Computed values

cubic SrTiO3, using the BaTiO3 cell parameters by PBE → ⟨d_NN⟩ 2.184 Å, mean distance between the strontium site and the 12 closest atoms 2.852 Å
LaTiAl2O6 (space group I-42m), on the lattice of LaYAl2O6 by PBE → ⟨d_NN⟩ 2.013 Å, mean distance between the titanium site and the 4 closest atoms 2.157 Å
Be2C (space group Fm-3m) by HSE06@PBE → theoretical lowest direct bandgap 5.092 eV
YScAl2O6 (space group P21/c) by SevenNet-l3i5 (machine-learned potential) → G_Hill 62.20 GPa, E_Hill 161.6 GPa, Hill-averaged Poisson ratio 0.299, longitudinal sound speed in the polycrystalline material 7.356 km/s, speed of sound (shear waves, polycrystal) 3.938 km/s, Debye temperature Θ_D from the average sound velocity 576.0 K
alpha-Sn, +1.6% strain along [001], no Poisson relaxation by SCAN → average DOS within approximately ±0.2 eV of the Fermi level 0.108 states/eV per atom
Ge2 O8 Si1 Sn1 (space group C2/m) by MACE-MPA-0 (machine-learned potential) → G_Hill 129.8 GPa, E_Hill 323.5 GPa
H3 V1 Zr1 (space group Cmcm) by PBE → mean atomic volume 8.8 A^3/atom
1T-HfS2 by PBE+D3(BJ) → mean atomic volume 21.6 A^3/atom
Mg4SeTe3 (space group Pmm2) by PBEsol → bulk modulus B_0 39 GPa
Al11 Ti3 W2 (space group P4mm), -2.4% uniaxial strain parallel to [110] by PET-OMat-S (machine-learned potential) → mean atomic volume 15.3 A^3/atom
Se1 Sn1 Te1, sheet, using the MoSeTe cell parameters by PBE → average DOS within approximately ±0.2 eV of the Fermi level 0.540 states/eV per atom
As1 Cd2 P3 Sn2 (space group P1) by r2SCAN → a 5.971 Å, unit-cell edge length b 6.001 Å, lattice constant c 7.209 Å, density 4.994 g/cm3, ⟨d_NN⟩ 2.548 Å